Computed values

1. a random fcc Ir0.833Ru0.167 alloy: r2SCAN mean Bader charge of Ir -0.07 e, mean Bader charge of Ru 0.33 e